Calculated properties

formula & symmetry & system & theory & remark & result \\
\hline
(0001) LaF$_3$ surface & - & ligand transfer F* + MoO2Cl2 → Cl* + MoO2FCl, which hands Cl to a top La atom (originally bonded to 9 F), simulation cell with a 1.33 nm² cross-section parallel to the surface & r2SCAN+rVV10 & this method missed its lab check on barriers; a higher saddle may lie on the way; a lower path may exist; a more strongly bound state lies off this path; other bonds change too & overall barrier (largest rise from any state to a later one, desorption included) 1.33 eV \\
OH adsorbed on Ir(211) precovered with 1.6 hfac per nm² & - & 1.82 nm² cell, hfac: hexafluoroacetylacetonate & RPBE//rev-vdW-DF2 & the same calculation in rev-vdW-DF2 missed its lab check on clean surfaces; the clean surface's cell may differ in width & change in adsorption energy from the clean surface (positive if weaker) 0.06 eV \\
hydrogenated silicon-rich silicon nitride (SRN, a-SiN:H, H atomic fraction 13%) represented by Si$_{52}$N$_{56}$H$_{16}$ & - & reaction Si-H + NH3 → Si-NH2 + H2 of one molecule with one Si-H bond, mean from a sample of 3 typical bonds & PBE0-D3(BJ) on r2SCAN+rVV10 geometries & barely checked against measurements; the glass is a bond-switching model; probably about 0.2 eV too low, to judge by coupled cluster on molecules; at some sites a higher saddle may lie on the way & transition-state energy (relative to the free gas and the empty glass) 1.29 eV \\
gaseous NbCl4(OSiMe3) & - & name: tetrachloro(trimethylsiloxo)niobium & ωB97M-V without VV10//ωB97X-D3(BJ) & not checked against measurements & mean static electronic polarizability 25.1 Å³ \\
hydroxylated α-Al$_2$O$_3$(0001) with a bridging OH density of 15.3 nm⁻² & - & band of the Al-O stretch of OH bonded to two Al (one mode per cell) at the reacting site after the step O-H* + O-SiMe2(NMe2)* → (O)2SiMe2* + HNMe2 (earlier: SiMe2(NMe2)2 binds at O-H and loses NMe2 as HNMe2), cell covering 1.4 square nanometres & rev-vdW-DF2 & such values missed their lab check in r2SCAN+rVV10; the product may have lower forms; less sure, as it couples to atoms that were held & harmonic wavenumber 647 cm-1 \\
GaN & - & Fe incorporated on the Ga sublattice next to a N self-interstitial, charge q = 0, electron spin 2, symmetry ≈ Cs & PBEsol on HSE06 geometries & - & net spin on all the Fe atoms 3.00 electrons; net spin on all the Ga atoms 0.14 electrons; net spin on all the N atoms 0.86 electrons \\
a-Si$_3$N$_4$ (NH$_2$ areal density = 4.3 nm⁻², NH areal density = 4.3 nm⁻²) & - & etch step (*N)3Si(NH2) + HF(g) → (*N)3SiF + NH3(g) (HF replacing NH2, with a neighbouring group of the surface as the proton's relay), initial coordination shell of the reacting Si: 4 N at 1.72, 1.75, 1.77 and 1.77 Å, scissile bond 1.72 Å, supercell area 1.16 nm² & HSE06-D3(BJ)//r2SCAN+rVV10 & r2SCAN+rVV10 missed its lab check on barriers; its edge-sharing tetrahedra may be unusually reactive; one patch of a glass that a learned potential made; one site of one small amorphous model; the surface is metastable, as it has a lower form & activation barrier (from the adsorbed state) 1.38 eV; transition-state energy (relative to the separated reactants) 0.44 eV; reverse barrier (from the adsorbed products) 1.62 eV; overall barrier (largest rise from any state to a later one, desorption included) 1.38 eV \\
the reaction CN* → C* + N* on Al-terminated Ni2Al3(10-11) & - & - & optB88-vdW//rev-vdW-DF2 & the same calculation in rev-vdW-DF2 missed its lab check & activation barrier from the adsorbed reactant 1.75 eV \\
native N atom near the interface of Si$_4$O$_5$N$_2$ on Si(001) & - & 0.6 Å into the Si from interface 1, total charge +1, reaction: H in a bond of the channel → H on the interface's N & r2SCAN & one path at one site in one model; the products have a lower arrangement; not checked against measurements & reverse barrier 1.10 eV; reaction energy (final less initial state) 0.27 eV \\
α-cristobalite SiO2(101) with 4.9 single silanols per nm² & - & band of the Si-O stretch of OH bonded to Si (mixed with the motion of the slab's own bonds; bend of OH bonded to Si; the 2nd highest in wavenumber of 3 such; 2 modes per cell) at the reacting site after the step O-H* + Si(nPr)(OMe)3 → O-Si(OMe)3* + C3H8, 1.6 nm² cell & r2SCAN+rVV10 & such values missed their lab check in r2SCAN+rVV10; the product may have lower forms & harmonic wavenumber (intensity-weighted mean) 962 cm-1; harmonic wavenumber with D in place of H 950 cm-1 \\
amorphous In-Ga-Zn oxide (In:Ga:Zn = 2:1:3) & - & O atom (bonded to 2 In, 1 Ga and 1 Zn; 2.88 Å from the defect) at interstitial H (charge -1; as H on metal; nearest metals Ga at 1.6 Å, In at 2.1 Å, In at 2.9 Å, Zn at 3.4 Å and Ga at 3.7 Å) & r2SCAN & not checked against measurements; a learned potential made the glass; usually not the lowest form at this charge; includes a lasting rearrangement of the glass; without the cell's charged background, about 0.2 eV higher per unit of positive charge; with the core hole its sign may differ & initial-state O 1s binding-energy shift (relative to its element's mean in the defect-free film) 0.50 eV; initial-state O 1s binding-energy shift (relative to the same atom without the defect) 0.10 eV \\
baddeleyite (ZrO$_2$) & - & Al incorporated on the Zr sublattice next to F incorporated on the O sublattice, charge +1, spin 1/2, on the O site with 3 Zr at a mean 2.09 Å, about C1 symmetry, nucleus: O with 1 Al at 1.98 Å and 3 Zr at 2.15 to 2.34 Å, 2.68 Å from the atom with the most spin & HSE06 & a lower, rearranged state exists & principal ¹⁷O hyperfine value (smallest in size) 1.69 MHz; principal ¹⁷O hyperfine value (middle in size) 1.85 MHz; principal ¹⁷O hyperfine value (largest in size) -10.7 MHz; core-polarization part of the isotropic ¹⁷O hyperfine coupling 3.19 MHz \\
corundum-type Ga$_2$O$_3$ & - & S incorporated on the O sublattice, neutral defects, 1 × 10²⁰ cm⁻³, directionally averaged & HSE06 (partly with r2SCAN force constants) + T-matrix and Boltzmann transport & the same calculation in r2SCAN missed its lab check & lattice thermal conductivity at 300 K (with only the defect's mass change) 14.6 W/(m K); lattice thermal conductivity at 300 K (with only the defect's force-constant change) 13.2 W/(m K) \\
MgAl2O4 spinel & Fd-3m & Br on O's site, with the pure elements as reservoirs & rev-vdW-DF2 with HSE06 band edges & not converged with the cell's size; not checked against measurements & formation energy with Fermi level in mid gap 5.89 eV; most stable charge with Fermi level in mid gap 1 e \\
single Pt atom adsorbed at the B step edge (triangular microfacet) of Ti(0001) & - & - & transition-state theory on RPBE with PBEsol's prefactor & the same calculation in r2SCAN+rVV10 missed its lab check on barriers & rate per path of descending the step by a hop (25 °C) 7.4e-10 s⁻¹; rate per path of descending the step by a hop (100 °C) 1.5e-05 s⁻¹; rate per path of descending the step by a hop (250 °C) 1.2 s⁻¹; rate per path of descending the step by a hop (400 °C) 640 s⁻¹ \\
gas-phase oxidative addition of CH$_4$ to Ni(PF$_3$)$_3$ to form NiH(CH$_3$)(PF$_3$)$_3$ & - & - & ωB97X-D3(BJ) & a species has a lower, rearranged form & reaction entropy at 298 K and 1 bar -155.8 J/(mol K); zero-point contribution to the reaction enthalpy 1.1 kJ/mol \\
O vacancy near the SiO$_2$/GaN interface, polar faces of GaN & - & 1.1 Å into the amorphous SiO2 from interface 2, the N face, (000-1), of GaN against SiO2, total charge 0, reaction: Si-Si + H2O → Si-OH + H-Si & r2SCAN & one path at one site in one model; an end point may not be fully relaxed; the path dips below its end; only H's modes are counted; not checked against measurements & zero-point correction to the forward barrier (with hydrogen) -0.159 eV; zero-point correction to the forward barrier (with deuterium) -0.112 eV; zero-point correction to the reverse barrier (with hydrogen) -0.106 eV; zero-point correction to the reverse barrier (with deuterium) -0.075 eV; zero-point correction to the reaction energy (with hydrogen) -0.053 eV; zero-point correction to the reaction energy (with deuterium) -0.037 eV \\
InGaZnO4 & P2/m & Li on Zn's site next to Mg on Zn's site, Ga and Zn ordered in rows, charge 0, spin 1/2, about C1 symmetry, nucleus: Zn with 4 O at 1.97 to 2.03 Å, 2.03 Å from the atom with the most spin & PBEsol on HSE06 geometries & - & quadrupole coupling eQVzz/h of ⁶⁷Zn 9.55 MHz; net spin on the atom (in its Voronoi cell) 0.011 electrons \\
HBr on fluorinated hex-La$_2$O$_3$(0001), 15.0 F per nm² & - & molecular adsorbate, areal density 0.83 nm⁻² & ωB97M-V//r2SCAN+rVV10 & not checked against measurements; one of several forms of this termination; the surface is metastable, as it has a lower form; at best metastable, as a reacted form is lower in r2SCAN+rVV10 & adsorption energy (negative if bound) -0.37 eV \\
the reaction HI* + O* → OH* + I* on Si-terminated ZrSi2(021) (axes c < a < b) & - & - & RPBE//rev-vdW-DF2 & - & activation barrier from the separately adsorbed reactants 0.21 eV \\
[Hf(H$_3$SiO$_4$)$_2$(OH)$_4$]²⁻ dianion in the aqueous phase & - & octahedral, singlet, ligand bound by 2 O, protonated at O ×6; ligand, in any protonation state: silicate & ωB97M-V/SMD//B3LYP-D4 with no outer waters & - & HOMO energy -10.110 eV; LUMO energy (may be a diffuse state) 0.645 eV; continuum solvation energy -790.4 kJ/mol; dipole moment (about the center of mass) 7.81 D \\
the reaction Co(acac)2(g) + Si2H6(g) → Co(s) + 2 SiH3OC(CH3)(CHC(CH3)(O))(g) & - & acac: acetylacetonate & RPBE//rev-vdW-DF2 & this method missed its lab check, putting depositions too far uphill & electronic reaction energy -0.76 eV; reaction free energy with each gas at 1 bar (200 °C) -0.81 eV; reaction free energy with each gas at 1 bar (300 °C) -0.83 eV; reaction free energy with each gas at 1 bar (400 °C) -0.84 eV \\
MoSi$_2$ & I4/mmm, #139 & free-standing 2.27 nm thick (110) film, conduction along [1-10] at 300 K, 10 atomic planes thick & PBEsol on rescaled r2SCAN geometries & not checked against measurements & ballistic conductance per width 8.81 G₀/nm; ballistic conductance per cross-sectional area 0.302 ×10¹⁵ S/m²; ratio to the bulk's ballistic conductance per area 2.48; ratio to the bulk's conductivity (at the same constant relaxation time) 1.54 \\
4H-SiC(11-20), bare & - & etch step CF3I(g) → CF2 (near the surface, with no covalent bond to it) + F (on 1 Si) + I (on 1 C and 1 Si) (CF3I breaking its C-I bond), simulation cell with a 1.07 nm² cross-section parallel to the surface & r2SCAN+rVV10 & not checked against measurements & activation barrier (from the adsorbed state) 0.31 eV; transition-state energy (relative to the separated reactants) -0.72 eV; reverse barrier 0.81 eV \\
transition state 4 for H$_3$PO$_4$-mediated Si-O bond scission in SiF$_3$-OSi(OH)$_3$, a cluster model of SiO$_2$, in aqueous solution & - & 6 further explicit waters, etchant at 1 mol/L, associative path; at this point: Si-O breaks and H transfer & ωB97M-V/SMD//B3LYP-D4 & - & Si-O Wiberg bond order (bond to the leaving group) 0.07; intrinsic atomic orbital charge on the central Si 2.00 e; intrinsic atomic orbital charge on the leaving O -0.91 e \\
ZnO & - & Os incorporated on the Zn sublattice, total magnetic moment 1 μB for q = +3 and 0 μB for q = +2 & HISS & this method missed its lab check & transition level above valence band (+3/+2) 1.30 eV; transition level below conduction band (+3/+2) 2.16 eV \\
bilayer of H-WSTe (Te-W-S from the bottom) on H-WSTe (S-W-Te from the bottom) sliding from AbA BcB to AbA CaC stacking & - & sites labeled bottom to top, uppercase for anions and lowercase for cations & optB86b-vdW & not checked against measurements & lattice constant (fixed at the lone layer's) 3.343 Å; change in the electrostatic potential step (vacuum above minus below) 35.1 mV; switchable 2D polarization (half the magnitude of the change in the vertical dipole per area) 0.156 pC/m; 2D elastic constant C11 of one layer 121.4 N/m; 2D elastic constant C12 of one layer 20.5 N/m \\
HfN & Fm-3m, #225 & under (111)[11-2] shear, all other stress components relaxed & PBEsol & not checked against measurements; in r2SCAN an instability sets in before the peak & engineering shear strain at the peak stress 42 % \\
amorphous Ga-Zn oxide (Ga:Zn = 5:1) & - & O atom (neighbours Ga at 1.89 Å (which has 4 O), Ga at 1.91 Å (5 O), Ga at 2.05 Å (5 O); 2.55 Å from the defect) at an O vacancy (charge +2; the missing O was bonded to 3 Ga and 1 Zn; nearest metals Ga at 1.9 Å, Ga at 2.3 Å, Zn at 2.5 Å, Ga at 2.8 Å and Ga at 3.0 Å) & LAK ΔSCF on r2SCAN geometries & not checked against measurements; a learned potential made the glass; includes a lasting rearrangement of the glass; without the cell's charged background, about 0.2 eV higher per unit of positive charge & core-level O 1s binding-energy shift (relative to its element's mean in the defect-free film) 0.58 eV \\
Ti_Al in a-Al$_2$O$_3$ between ruthenium electrodes with (0001) surfaces & - & d = 2.3 Å from the electrode's outermost plane, interface 1, 3 O + 2 Ru coordination, 10.5×10¹³ cm^-2 & r2SCAN & one site in one model; another form of the defect shifts it differently; only its sign was checked against measurements & shift of the electron barrier (positive if the effective work function rises) -0.15 eV \\
single C atom adsorbed on monolayer MoTe$_2$ & - & - & PBEsol & not checked against measurements; the adatom is metastable, as it's lower once it enters or rearranges the surface & adsorption energy from the free atom (negative if bound) -3.788 eV \\
MgZn$_7$Se$_8$ & F-43m, #216 & H incorporated on the Se sublattice, ordered alloy, 16e site, 3Zn+1Mg neighbours, mean bond 2.47 Å, μ$_i$ set to the pure elemental phases & rev-vdW-DF2 with HSE06 band edges & not checked against measurements & formation energy with Fermi level in mid gap 2.60 eV; most stable charge with Fermi level in mid gap 1 e \\